Calculated properties

Bi2SbGaTe6 (space group Pm), sheet, 1 layer; rVV10; cleavage energy Ecl 0.46 J/m2
Ti2NbRu3, slab model of the (110) surface, slab thickness ca. 9 Å, Miller indices {110} in the underlying cubic lattice, Ir substitution at the outermost Ru positions; vdW-DF3-opt1; work function φ 4.64 eV